GaN, magnesium-cadmium pair (Mg_Ga–Cd_Ga)
functional: HSE06
net spin moment (charge 0): 2 μB
net spin moment (charge -1): 1 μB
net spin moment (charge -2): 0 μB

AlN, carbon-carbon pair (C_N–C_N)
functional: HSE06
remark: another spin is within 0.1 eV
net spin moment (charge +2): 0 μB

CdTe, substitutional chlorine on the tellurium site
functional: HSE06
net spin moment (charge +1): 0 μB

monoclinic Ga2O3, oxygen-zirconium pair (O_i–Zr_Ga)
functional: HSE06
net spin moment (charge +2): 1 μB
net spin moment (charge +1): 0 μB
net spin moment (charge -1): 0 μB

SeZn, vacancy-aluminum pair (V_Zn–Al_Zn)
functional: HSE06
net spin moment (charge 0): 1 μB
net spin moment (charge -1): 0 μB

cubic In2O3, hydrogen-nitrogen pair (H_i–N_O)
functional: HSE06
net spin moment (charge +3): 1 μB
net spin moment (charge 0): 0 μB

monoclinic HfO2 in P2_1/c, No. 14, lutetium-lutetium pair (Lu_Hf–Lu_Hf)
functional: HSE06
net spin moment (charge -2): 0 μB

Ge, oxygen-oxygen pair (O_i–O_i)
functional: HSE06
net spin moment (charge 0): 0 μB

InGaZnO4 in P2/m, Si on Ga's site next to interstitial F, an ordered alloy
functional: HSE06
remark: Si_Ga–F_i(+2) can rearrange into a lower defect; Si_Ga–F_i can rearrange into a lower defect; the host may rearrange around Si_Ga–F_i(+2)
net spin moment (charge +2): 2 μB

2H-MoS2 in P63/mmc, vacancy of Mo next to a vacancy of S
functional: HSE06
remark: another spin is within 0.1 eV
net spin moment (charge -2): 0 μB

Si, substitutional germanium
functional: HSE06
net spin moment (charge 0): 0 μB

BN in F-43m, No. 216, vacancy-magnesium pair (V_N–Mg_B)
functional: HSE06
remark: another spin is within 0.1 eV
net spin moment (charge -2): 0 μB

monoclinic O2Zr in P2_1/c, No. 14, vacancy-hafnium pair (V_Zr–Hf_Zr)
functional: HSE06
remark: the host may rearrange around Hf_Zr–v_Zr(0); Hf_Zr–v_Zr can rearrange into a lower defect
net spin moment (charge 0): 0 μB

HfO4Zr in Pc, No. 7, vacancy-yttrium pair (V_O–Y_Zr), an ordered alloy
functional: HSE06
net spin moment (charge +2): 1 μB
net spin moment (charge +1): 0 μB
net spin moment (charge 0): 1 μB
net spin moment (charge -1): 0 μB
net spin moment (charge -3): 0 μB

4H-CSi in P6_3mc, No. 186, silicon–carbon divacancy (V_Si–V_C)
functional: HSE06
remark: another spin is within 0.1 eV
net spin moment (charge +1): 1 μB
net spin moment (charge 0): 2 μB

alpha-Al2O3, zinc-calcium pair (Zn_Al–Ca_Al)
functional: HSE06
net spin moment (charge 0): 0 μB
net spin moment (charge -1): 1 μB
net spin moment (charge -2): 0 μB

wurtzite ZnO in P63mc, Ag on Zn's site next to S on O's site
functional: HSE06
remark: Ag_Zn–S_O(+5) can rearrange into a lower defect; Ag_Zn–S_O(+5) has rearranged away from the named sites; the host may rearrange around Ag_Zn–S_O(+5); Ag_Zn–S_O(+5) may not be converged
net spin moment (charge +5): 0 μB

2H-WSe2 in P63/mmc, Re on W's site next to a vacancy of W
functional: HSE06
net spin moment (charge -2): 1 μB

α-OSn, hydrogen-hydrogen pair (H_i–H_i)
functional: HSE06
net spin moment (charge +2): 0 μB
net spin moment (charge 0): 0 μB

hexagonal La2O3 in P-3m1, No. 164, substitutional silicon on the lanthanum site
functional: HSE06
net spin moment (charge +1): 0 μB
net spin moment (charge -1): 0 μB

tetragonal rutile O2Sn, zinc-gallium pair (Zn_Sn–Ga_Sn)
functional: HSE06
remark: the host may rearrange around Ga_Sn–Zn_Sn(0)
net spin moment (charge 0): 1 μB

AsGa, lithium-silicon pair (Li_i–Si_As)
functional: HSE06
net spin moment (charge 0): 0 μB

InP, hydrogen-tin pair (H_i–Sn_In)
functional: HSE06
net spin moment (charge +2): 0 μB
net spin moment (charge 0): 0 μB

alpha-quartz GeO2 in P3121, Si on Ge's site next to Si on Ge's site
functional: HSE06
net spin moment (charge 0): 0 μB

wurtzite BeO in P63mc, F on O's site next to interstitial H
functional: HSE06
net spin moment (charge +2): 0 μB
net spin moment (charge 0): 0 μB
net spin moment (charge -2): 0 μB

zinc-blende GeSi, substitutional tin on the germanium site, an ordered alloy
functional: HSE06
remark: Sn_Ge(0) can rearrange into a lower defect
net spin moment (charge 0): 0 μB

hafnon (HfO4Si), vacancy-fluorine pair (V_Hf–F_O)
functional: HSE06
remark: the host may rearrange around F_O–v_Hf(+2); a lower state of F_O–v_Hf(+2) may be missing
net spin moment (charge +2): 1 μB

zircon-type O4SiZr, nitrogen-aluminum pair (N_O–Al_Si)
functional: HSE06
remark: Al_Si–N_O(+6) has rearranged away from the named sites; Al_Si–N_O(+6) may not be converged
net spin moment (charge +6): 0 μB